Computed values

Al6IrPt4Rh (I4/mmm, no. 139)
functional: HSE06 hybrid DFT
C33: 203.9 GPa
C44: 90.31 GPa
νH: 0.330
longitudinal acoustic velocity (polycrystalline average): 4.809 km s⁻¹
vt (polycrystal): 2.420 km s⁻¹
ΘD (elastic): 334.3 K